r2SCAN+rVV10 predicts that AlN(10-10) with one NH2 on each top Al and one H on each top N, after 4.3 NH2 per nm² are replaced by Br (0.93 nm² cell) has a mean Bader charge before the modification (surface Al bonded to 1 Br of the added atoms) of 2.51 e, a mean Bader charge after the modification (surface Al bonded to 1 Br of the added atoms) of 2.48 e, a mean length of the intact back bonds to N before the modification (surface Al bonded to 1 Br of the added atoms) of 1.898 Å and a mean length of the intact back bonds to N after the modification (surface Al bonded to 1 Br of the added atoms) of 1.872 Å.

RPBE//rev-vdW-DF2 gives ZrI4(ads) → ZrI3(ads) + I(ads) on Al-terminated D023-ZrAl3(110) an activation barrier from the adsorbed reactant of 0.44 eV and an energy of the transition state relative to the gas-phase reactant of -0.82 eV.

HSE06 hybrid DFT predicts that interstitial C next to interstitial O in 4H-SiC (P63mc) (net spin 1 μB at charge +1 and 0 μB at charge 0) (remark: such energies were too low in their lab check) has a vertical emission energy if radiative (electron capture at charge +1) of 0.53 eV, a vertical photoionization energy (electron release from charge 0) of 2.01 eV, a vertical emission energy if radiative (hole capture at charge 0) of 1.13 eV and a vertical photoionization energy (hole release from charge +1) of 2.61 eV.

HSE06 on r2SCAN geometries gives a Ga atom (bonded to 4 O at 1.81 to 1.86 Å) in amorphous ternary oxide containing gallium and zinc in a mole ratio of 5 to 1 (defect-free, quenched sample 7) (remark: such values missed their lab check; a learned potential made the glass) a quadrupole coupling C_Q of ⁷¹Ga of 9.3 MHz.

HSE06 hybrid DFT gives nitrogen substituting for oxygen near the interface of amorphous Al2O3 on amorphous InGaZn4O7 (0.0 Å into the amorphous Al2O3 from interface 1, at a site bonded to 2 Al + 2 Zn, Fermi level at the VBM of amorphous InGaZn4O7, against N2 molecules and O2 molecules) (remark: one site in one model; includes a wider rearrangement of the stack; not checked against measurements) a formation energy (charge +2) of 1.67 eV.

DD-PBE0 on HSE06 geometries predicts that the (B_{N}–B_{N}) defect complex in h-BN (P6_3/mmc) (at the measured lattice, charge -1, spin 1/2, about Cs symmetry, nucleus: B with 2 N at 1.47 to 1.51 Å and 1 B at 1.69 Å, 1.69 Å from the atom with the most spin, mean of 2 alike) has an isotropic ¹¹B hyperfine coupling a of 27.2 MHz, an axial ¹¹B hyperfine coupling b (A∥ = a + 2b) of 8.59 MHz, a quadrupole coupling eQVzz/h of ¹¹B of 3.28 MHz and a net spin on the atom (in its Voronoi cell) of 0.125 electrons.

r2SCAN meta-GGA predicts that I migration by the interstitial mechanism in IrO2 (P42/mnm) (at the highest saddle for diffusion along [001], I next to 6 O and 6 Ir) has a vibrational energy ħω of I in the fixed host (lower of two modes across the path) of 20 meV and a vibrational energy ħω of I in the fixed host (higher of two modes across the path) of 30 meV.

rev-vdW-DF2//r2SCAN+rVV10 predicts that CH4 adsorbed on α-cristobalite SiO2(101) with 4.9 NH2 per nm² (coverage 0.61 per nm², intact) (remark: not checked against measurements; the surface is metastable, as it has a lower form) has an adsorption energy (negative if bound) of -0.18 eV.

HSE06 on r2SCAN+rVV10 geometries gives (Ca, Ti)-codoped w-Al0.67Sc0.33N with Ca on 2.08% and Ti on 2.08% of cation sites (stress-free, one quasi-random Al30Sc16TiCaN48 cell, uniform polarization reversal through the layered hexagonal structure) a calculated band gap (at the transition state) of 2.83 eV.

PBEsol ΔSCF on r2SCAN+rVV10 geometries gives a C atom (in C2H5Zn; bonded to 3 H and C) of the adsorbed product of the step O-H* + ZnEt2 → O-ZnEt* + C2H6 on (0001) face of beta-Si3N4 bearing 6.0 OH and 6.0 NH species per square nanometre (coverage 0.67 per nm²) (remark: not checked against measurements; the surface is metastable, as it has a lower form; the product may have lower forms) a core-level C 1s binding-energy shift (relative to C bonded to 3 H and C in gaseous ZnEt2) of -0.36 eV.

r2SCAN+rVV10 predicts that a zero-bias junction of w-ZnO(0001) with N-terminated HfN(111) on both sides (8 cation planes thick, rock-salt HfN strained to fit the film, abrupt single-domain model) (remark: not checked against measurements; an electrode reconstructed; sensitive to the k-mesh; carriers spilled into the film in r2SCAN+rVV10, so barriers and fields reflect a pinned band edge, not the interface) has an out-of-plane electric field in the film (negative if it opposes the polarization) of 5.1 MV/cm.

r2SCAN meta-GGA gives an extra Ag atom in amorphous HfSiO4 (charge +1, mean over cells' lowest sites) (remark: a learned potential made the glass) a Bader charge of Ag of 0.73 e and a net spin moment of 0.0 μB.